Calculated properties

Crystal & Space group & Case & Functional & Defect formation enthalpy ΔH$_{f}$ [eV] \\
\hline
tetragonal PdNi$_{2}$Si$_{2}$ (palladium nickel silicide) & P4/mbm & neutral $\mathrm{v_{Si}}$ defect, 30-atom cell, from the pure elements & r2SCAN meta-GGA & 1.28 \\